First-principles data

We ran LDA on Bi2SbS3 in P3m1 and found that its formation energy per atom is -0.28 eV per atom.
We ran RPBE on Li2TaNbSe6 in R3 (remark: doubtful: it includes the strain energy of another functional's geometry) and found that its formation energy per atom is -0.77 eV per atom.
When TiAl2NbCo8 in R3m is calculated with MACE-MPA-0 (machine-learned potential), the formation energy per atom is -0.22 eV per atom.
When Sr2NbSnO6 in P4/mmm is calculated with r²SCAN (remark: doubtful: it includes the strain energy of another functional's geometry), the formation energy per atom is -2.71 eV per atom.
We ran PBE on MoCrO6 in Pm (remark: doubtful: it includes the strain energy of another functional's geometry) and found that its formation energy per atom is -1.69 eV per atom.
When NaLaTi2S6 in P4/mmm is calculated with PBE, the formation energy per atom is -1.41 eV per atom.
When K2AgMnF6 in Fm-3m is calculated with PBEsol, the formation energy per atom is -2.32 eV per atom.
When SmYO2F2 in R3m is calculated with SevenNet-0 (machine-learned potential), the formation energy per atom is -3.84 eV per atom.
We ran PBE+U on CaFe2Si4O12 in C2 and found that its formation energy per atom is -2.88 eV per atom.
When KGaSTe in R3m is calculated with PBEsol, the formation energy per atom is -0.64 eV per atom.
We ran PBEsol on Ag5PS4I2 in Amm2 and found that its formation energy per atom is -0.22 eV per atom.
When TaVN2 in P3m1 is calculated with PET-OMAD-S (machine-learned potential), the formation energy per atom is -0.94 eV per atom.